formula	space group	system	method	remark	result
MgY4Se7	Cm	-	mBEEF	-	calculated minimum vertical band gap 1.712 eV
La3Cd2Sn2	Immm	-	r2SCAN meta-GGA	-	electronic density of states near the Fermi level (within about 0.4 eV) 0.786 states/eV per atom; highest phonon frequency at q = 0 for the cell used in the calculation 184.0 cm-1
rhombohedral La$_5$C	R$\bar{3}$m, no. 166	-	DFT (PBEsol)	-	volume 30.4 Å^3/atom
monoclinic Mg$_2$HfTiN$_4$	P2/m, no. 10	uniaxially strained by +1.5% along [001]	HSE06 hybrid DFT	-	volume 10.5 Å^3/atom
monoclinic Ag$_2$CdSnS$_4$	Pm, no. 6	-	DFT-LDA	-	volume 23.3 Å^3/atom
monoclinic SnF$_2$Cl$_2$	P2/c, no. 13	under an applied pressure of 4.5 GPa	rVV10	-	volume 18.0 Å^3/atom
cubic V$_6$IrAl	Pm$\bar{3}$, no. 200	-	r2SCAN meta-GGA	-	electron-phonon mass enhancement parameter λ 0.648; mean free path l$_e$ of conduction electrons at 300 K 2.477 nm
hexagonal ordered LaCl$_{1.5}$I$_{1.5}$	P$\bar{6}$, no. 174	-	r2SCAN meta-GGA	-	orientationally averaged effective hole mass (harmonic average) 0.871 m_e; G$_H$ 15.39 GPa; VRH-averaged elastic modulus E 39.40 GPa; c$_{11}$ 42.52 GPa; c$_{12}$ 14.12 GPa
hexagonal TiRhSn	P6$_3$/mmc, no. 194	in the unit cell of TiRhGe	HSE06 hybrid DFT	-	calculated bandgap 0.00 eV
cubic Ta$_3$W$_5$	Im$\bar{3}$m, no. 229	-	DFT-LDA	-	electronic density of states near the Fermi level (within about 0.2 eV) 0.440 states/eV per atom
Hf2MoIn	P4/mmm	at 2 GPa	DFT (PBEsol)	-	lowest q = 0 optical phonon frequency ν$_{opt}$ (minus sign if imaginary) 94.99 cm-1
K5NaO2Po	P4/mmm	-	DFT (PBEsol)	-	volume 31.4 Å^3/atom
hexagonal BaNi$_2$Cu$_3$	P6/mmm, no. 191	-	HSE06 hybrid DFT	-	electronic density of states near the Fermi level (within about 0.2 eV) 0.274 states/eV per atom
tetragonal W$_4$Al$_3$	I4/mmm, no. 139	-	DFT (PBEsol)	-	electronic density of states near the Fermi level (within about 0.2 eV) 0.497 states/eV per atom; G$_H$ 111.0 GPa; VRH-averaged elastic modulus E 283.7 GPa; c$_{11}$ 326.6 GPa; c$_{12}$ 162.6 GPa; c$_{13}$ 152.4 GPa
Sr3GeO5	P-43m	-	r2SCAN meta-GGA	without LO-TO splitting	highest optical phonon frequency at Γ 767 cm-1
trigonal NbWMo	P3m1, no. 156	-	SevenNet-l3i5 (machine-learned potential)	-	heat of formation -0.11 eV per atom